Simulation summary

HSE06 on r2SCAN geometries (VASP) run on GaAs (F-43m), Si substituting for Ga at the (111) coherent twin boundary, a rotation twin, charge +1 (remark: not checked against measurements; uncertain by about 0.005 eV from the potential step across the fault) finished: dopant segregation energy at the site closest to the fault plane, taken from the side of the polar fault with the lower dopant energy, negative values meaning segregation is favored = 0.006 eV, minimum segregation energy over sites near the planar fault, for the side of the polar fault on which the defect has the lower energy, negative if bound to the fault = -0.016 eV
RPBE on r2SCAN geometries run on IrAl (Pm-3m), Al vacancy at the antiphase boundary on (110), with a shift of 1/2[1-11], after sliding sideways from the ideal structure (remark: not checked against measurements; the reference site may not be converged) finished: E_seg at the site nearest the fault plane, negative for binding = 1.583 eV, segregation energy at the lowest-energy site near the fault (negative = bound) = 0.616 eV
HSE06 on r2SCAN geometries run on ZnSe (F-43m), Cu substituting for Zn at the (111) coherent twin boundary, a rotation twin, charge -1 (remark: not checked against measurements) finished: dopant segregation energy at the site closest to the fault plane, taken from the side of the polar fault with the lower dopant energy, negative values meaning segregation is favored = 0.007 eV, minimum segregation energy over sites near the planar fault, for the side of the polar fault on which the defect has the lower energy, negative if bound to the fault = -0.001 eV
PBEsol on r2SCAN geometries run on GaSb (F-43m), C on Sb's site at the coherent twin boundary on (111), a rotation twin, charge -1 (remark: not checked against measurements) finished: dopant segregation energy at the site closest to the fault plane, taken from the side of the polar fault with the lower dopant energy, negative values meaning segregation is favored = 0.050 eV, minimum segregation energy over sites near the planar fault, for the side of the polar fault on which the defect has the lower energy, negative if bound to the fault = 0.003 eV
BEEF-vdW on rescaled rev-vdW-DF2 geometries run on substitutional I at a top-layer Si site of the Si-terminated IrSi(011) surface, axes b < a < c (remark: the same calculation in rev-vdW-DF2 missed its lab check on pure metals; reference state: a whole plane shifted sideways, so it may depend on the slab's size) finished: ΔE_seg (this site minus the equivalent site at 4.5 Å depth) = -3.45 eV
PBEsol on r2SCAN geometries run on SiC (P63mc), N substituting for C at the (0001) single Shockley-type stacking fault, (4,2) in Zhdanov notation,, 6H polytype, Zhdanov numbers counted towards the Si face, charge +1 (remark: not checked against measurements) finished: dopant segregation energy at the site closest to the fault plane, taken from the side of the polar fault with the lower dopant energy, negative values meaning segregation is favored = 0.111 eV, minimum segregation energy over sites near the planar fault, for the side of the polar fault on which the defect has the lower energy, negative if bound to the fault = 0.016 eV
r²SCAN run on Pt (Fm-3m), Te_Pt at the ISF on the (111) plane (remark: not checked against measurements) finished: E_seg at the site nearest the fault plane, negative for binding = -0.297 eV
PBEsol on r2SCAN geometries run on ZnO (P63mc), In replacing Zn at the I_2 fault, (0001) plane,, charge +1 (remark: not checked against measurements) finished: dopant segregation energy at the site closest to the fault plane, taken from the side of the polar fault with the lower dopant energy, negative values meaning segregation is favored = 0.117 eV, minimum segregation energy over sites near the planar fault, for the side of the polar fault on which the defect has the lower energy, negative if bound to the fault = 0.008 eV
r2SCAN (VASP) run on Al (Fm-3m), Cu on Al's site at the coherent twin boundary on (111) (remark: not checked against measurements) finished: E_seg at the site nearest the fault plane, negative for binding = 0.015 eV, segregation energy at the lowest-energy site near the fault (negative = bound) = -0.012 eV
PBEsol on r2SCAN geometries run on Mo (Im-3m), Ca on Mo's site at the top of the slip by 1/2[11-1] on (112) (remark: not checked against measurements; the reference site may not be converged) finished: E_seg at the site nearest the fault plane, negative for binding = -0.838 eV
HSE06 on r2SCAN geometries (VASP) run on Si (Fd-3m), In on Si's site at the extrinsic stacking fault on (111), charge 0, with its carrier, as in a heavily doped crystal (remark: not checked against measurements; the cell has little or no gap) finished: E_seg at the site nearest the fault plane, negative for binding = -0.094 eV, segregation energy at the lowest-energy site near the fault (negative = bound) = -0.125 eV
PBEsol on r2SCAN geometries run on Au (Fm-3m), tantalum on the gold sublattice at the γ_us configuration for (111) slip by 1/6[11-2] (remark: not checked against measurements) finished: E_seg at the site nearest the fault plane, negative for binding = 0.125 eV, segregation energy at the lowest-energy site near the fault (negative = bound) = 0.007 eV
r²SCAN run on Cu (Fm-3m), osmium on the copper sublattice at the γ_us configuration for (111) slip by 1/6[11-2] (remark: not checked against measurements) finished: E_seg at the site nearest the fault plane, negative for binding = 0.029 eV, segregation energy at the lowest-energy site near the fault (negative = bound) = -0.011 eV, Δγ per 1% of sites (dilute random solution estimate) = 2.0 mJ/m²
RPBE on r2SCAN geometries run on Re (P63/mmc), (0001) intrinsic stacking fault of type I2 with an B interstitial (remark: not checked against measurements) finished: minimum segregation energy over the fault sites (E_seg < 0 when bound) = 0.038 eV
PBEsol on r2SCAN geometries run on Ir (Fm-3m), hafnium on the iridium sublattice at the γ_us configuration for (111) slip by 1/6[11-2] (remark: not checked against measurements) finished: E_seg at the site nearest the fault plane, negative for binding = -0.203 eV
r²SCAN run on W (Im-3m), Te substituting for W at the (112) coherent twin boundary (remark: not checked against measurements) finished: E_seg at the site nearest the fault plane, negative for binding = -0.438 eV, segregation energy at the lowest-energy site near the fault (negative = bound) = -0.640 eV
HSE06 on r2SCAN geometries run on AlN (P63mc), Mg solute atom at an Al lattice site near the I1 SF on (0001), charge -1 (remark: not checked against measurements) finished: dopant segregation energy at the site closest to the fault plane, taken from the side of the polar fault with the lower dopant energy, negative values meaning segregation is favored = 0.204 eV, minimum segregation energy over sites near the planar fault, for the side of the polar fault on which the defect has the lower energy, negative if bound to the fault = 0.002 eV
PBEsol on r2SCAN geometries run on Ru (P63/mmc), V substituting for Ru at the (10-11) coherent twin boundary (remark: not checked against measurements; the reference site may not be converged) finished: segregation energy at the smaller site in the fault plane (negative = bound) = -0.159 eV
PBEsol on r2SCAN geometries run on Rh (Fm-3m), Ag substituting for Rh at the (111) coherent twin boundary (remark: not checked against measurements) finished: E_seg at the site nearest the fault plane, negative for binding = -0.059 eV
r2SCAN+rVV10 on rescaled rev-vdW-DF2 geometries run on As in place of one Ta atom 1.2 Å below the Si-terminated TaSi2(10-12) surface (remark: the same calculation in rev-vdW-DF2 missed its lab check on pure metals; metastable, as the impurity lies lower away from the site; reference state: metastable, as a structure with a displaced host atom lies lower) finished: ΔE_seg (this site minus the equivalent site at 4.2 Å depth) = -1.80 eV
r2SCAN+rVV10 on rescaled rev-vdW-DF2 geometries run on CoSi(100) slab with one In atom substituted at the Si site 3.0 Å below its Co/Si-terminated surface (remark: the same calculation in rev-vdW-DF2 missed its lab check on pure metals; the slab may have a lower magnetic state) finished: ΔE_seg (this site minus the equivalent site at 4.4 Å depth) = -0.09 eV
HSE06 on r2SCAN geometries (VASP) run on InSb (F-43m), B_In at the ISF on the (111) plane, charge 0 (remark: not checked against measurements; the reference site may not be converged) finished: E_seg at the site nearest the fault plane, negative for binding = 0.035 eV, segregation energy at the lowest-energy site near the fault (negative = bound) = 0.001 eV
r²SCAN run on BN (F-43m), He in an interstitial site at the intrinsic (111) stacking fault, charge 0 (remark: not checked against measurements) finished: minimum segregation energy over the fault sites (E_seg < 0 when bound) = -0.759 eV
PBEsol on r2SCAN geometries run on Os (P63/mmc), Nb replacing Os at the I_2 fault, (0001) plane, (remark: not checked against measurements) finished: E_seg at the site nearest the fault plane, negative for binding = -0.253 eV
r²SCAN run on Al3Sc (Pm-3m), Co_Al at the (111) APB, with a shift of 1/2[1-10] (remark: not checked against measurements) finished: E_seg at the site nearest the fault plane, negative for binding = 0.153 eV, segregation energy at the lowest-energy site near the fault (negative = bound) = -0.070 eV, Δγ per 1% of sites (dilute random solution estimate) = 6.2 mJ/m²
r²SCAN run on NiAl (Pm-3m), Ga_Ni at the (112) APB, with a shift of 1/2[11-1] (remark: not checked against measurements) finished: E_seg at the site nearest the fault plane, negative for binding = -0.960 eV
r2SCAN (VASP) run on InP (F-43m), Ca_In at the ISF on the (111) plane, charge -1 (remark: not checked against measurements; uncertain by about 0.005 eV from the potential step across the fault) finished: dopant segregation energy at the site closest to the fault plane, taken from the side of the polar fault with the lower dopant energy, negative values meaning segregation is favored = -0.065 eV
r²SCAN run on RuAl (Pm-3m), Mn_Ru at the (112) APB, with a shift of 1/2[11-1], after sliding sideways from the ideal structure (remark: not checked against measurements) finished: E_seg at the site nearest the fault plane, negative for binding = -0.192 eV
PBEsol on r2SCAN geometries run on ZnTe (F-43m), Na_Zn at the ISF on the (111) plane, charge -1 (remark: not checked against measurements) finished: dopant segregation energy at the site closest to the fault plane, taken from the side of the polar fault with the lower dopant energy, negative values meaning segregation is favored = -0.046 eV
r2SCAN (VASP) run on GaP (F-43m), O_P at the ISF on the (111) plane, charge +1 (remark: not checked against measurements; uncertain by about 0.005 eV from the potential step across the fault) finished: dopant segregation energy at the site closest to the fault plane, taken from the side of the polar fault with the lower dopant energy, negative values meaning segregation is favored = -0.008 eV, minimum segregation energy over sites near the planar fault, for the side of the polar fault on which the defect has the lower energy, negative if bound to the fault = -0.018 eV
RPBE on r2SCAN geometries run on Ta (Im-3m), antimony on the tantalum sublattice at the γ_us configuration for (110) slip by 1/2[1-11] (remark: not checked against measurements) finished: E_seg at the site nearest the fault plane, negative for binding = -0.197 eV
PBEsol on rescaled r2SCAN geometries (VASP) run on Ag (Fm-3m), F in an interstitial site at the intrinsic (111) stacking fault (remark: not checked against measurements) finished: minimum segregation energy over the fault sites (E_seg < 0 when bound) = -0.160 eV